Calculated properties

SevenNet-0 (machine-learned potential) gives a neutral vacant fluorine site (VF) (site 2 of 3) in BaSn2F5I (space group Pmma, no. 51) (36-atom supercell, referenced to the pure elements) a formation energy of 3.90 eV.
vdW-DF2 predicts that a neutral interstitial oxygen atom (O_i) in HfZr4C5 (space group C2/m, no. 12) (30-atom supercell, referenced to the pure elements) (remark: doubtful: it includes the strain energy of another functional's geometry) has a formation energy of 0.91 eV.
SevenNet-l3i5 (machine-learned potential) predicts that a neutral vacant sulfur site (VS) in Zr4InC2S (space group P-6m2, no. 187) (32-atom supercell, referenced to the pure elements) has a formation energy of 3.49 eV.
HSE06 predicts that a neutral vacant cesium site (VCs) in CsNaHgTe2 (space group C2/m, no. 12) (30-atom supercell, referenced to the pure elements) (remark: doubtful: it includes the strain energy of another functional's geometry) has a formation energy of 3.65 eV.
HSE06 gives a neutral N interstitial in Hf3B2Bi (space group P63/mmc) (36-atom cell, from the pure elements) (remark: doubtful: it includes the strain energy of another functional's geometry) a formation energy of -0.63 eV.
r2SCAN+D3(BJ) predicts that a neutral sulfur interstitial (S_i) in Cd5S3Se2 (space group C2, no. 5) (30-atom supercell, referenced to the pure elements) has a formation energy of 1.39 eV.
r2SCAN predicts that a neutral Nb vacancy (site 1 of 4) in TiNb15 (space group Pm-3m) (32-atom cell, Ti-rich) has a formation energy of 2.55 eV.
LDA predicts that a neutral Y vacancy (11-fold site) in Y6AlSb2 (space group P-62m) (27-atom cell, from the pure elements) (remark: doubtful: it includes the strain energy of another functional's geometry) has a formation energy of 1.99 eV.
r2SCAN predicts that a neutral vacant yttrium site (VY) (next to 7 Ga and 1 Zn) in Y3ZnGa2 (space group P-3m1, no. 164) (36-atom supercell, referenced to the pure elements) has a formation energy of 1.63 eV.
r2SCAN predicts that a neutral vacant silicon site (VSi) (site 1 of 2) in Fe2AlSi (space group Pm-3m, no. 221) (32-atom supercell, referenced to the pure elements) has a formation energy of 1.63 eV.
PBEsol gives a neutral Ta-on-Pt antisite (next to 8 Pt and 4 V) in TaVPt6 (space group P4/mmm) (32-atom cell, from the pure elements) a formation energy of -0.09 eV.
LDA gives a neutral oxygen interstitial (O_i) in Sr2MoAlO6 (space group Fm-3m, no. 225) (40-atom supercell, referenced to the pure elements) (remark: doubtful: it includes the strain energy of another functional's geometry) a formation energy of 0.34 eV.
PBEsol gives a neutral vacant aluminum site (VAl) (site 1 of 3) in LaY2Al9 (space group C2/m, no. 12) (36-atom supercell, referenced to the pure elements) a formation energy of 1.51 eV.
r2SCAN predicts that a neutral interstitial lithium atom (Li_i) in Ga5AlPSb5 (space group P1, no. 1) (24-atom supercell, referenced to the pure elements) (remark: doubtful) has a formation energy of -0.20 eV.
SevenNet-0 (machine-learned potential) gives a neutral selenium interstitial (Se_i) in TiMo3Se5Te3 (space group P1, no. 1) (24-atom supercell, referenced to the pure elements) (remark: doubtful: it includes the strain energy of another functional's geometry) a formation energy of 2.04 eV.
HSE06 predicts that a neutral vacant selenium site (VSe) in AgCd2AlSe4 (space group I-42m, no. 121) (32-atom supercell, referenced to the pure elements) (remark: doubtful: it includes the strain energy of another functional's geometry) has a formation energy of 3.11 eV.
SevenNet-0 (machine-learned potential) gives a neutral Al vacancy (site 2 of 2) in In3Al3B2N8 (space group Cmm2) (32-atom cell, from the pure elements) a formation energy of 7.58 eV.
PBEsol gives a neutral Se vacancy (site 2 of 2) in a sheet of Zr3Se4Te2 (27-atom cell, from the pure elements) a formation energy of 2.82 eV.
r2SCAN predicts that a neutral vacant gallium site (VGa) (site 6 of 6) in Ga6PSb5 (space group P3m1, no. 156) (36-atom supercell, referenced to the pure elements) (remark: doubtful) has a formation energy of 2.15 eV.
rMS-RPBEl gives a neutral vacant gold site (VAu) (site 1 of 3) in Ba2Au4In3Sb (space group P-4m2, no. 115) (30-atom supercell, referenced to the pure elements) (remark: doubtful: it includes the strain energy of another functional's geometry) a formation energy of 0.76 eV.
r2SCAN+D3(BJ) predicts that a neutral vacant sulfur site (VS) (site 1 of 5) in Hf4S5Te3 (space group Pm, no. 6) (24-atom supercell, referenced to the pure elements) has a formation energy of 4.64 eV.
r2SCAN predicts that a neutral Zn-on-Pt antisite in PtAu2Zn (space group P4/mmm) (32-atom cell, from the pure elements) (remark: doubtful) has a formation energy of 0.40 eV.
HSE06 predicts that a neutral Sb vacancy (site 3 of 7) in In4Al3Sb7 (space group Cm) (42-atom cell, from the pure elements) (remark: doubtful: it includes the strain energy of another functional's geometry) has a formation energy of 4.03 eV.
r2SCAN gives a neutral vacant zinc site (VZn) in LaZnSi (space group I-4m2, no. 119) (30-atom supercell, referenced to the pure elements) a formation energy of 1.37 eV.